First-principles data

Q: What does sX-LDA give for tetragonal CuNi₂Al₃ [P4/mmm, no. 123]?
A: The calculated band gap Eg is 0.00 eV.

Q: What does GW (G₀W₀@PBEsol) give for L10 iron platinum [P4/mmm, no. 123] (under an applied pressure of 3 GPa)?
A: The calculated band gap Eg is 0.00 eV.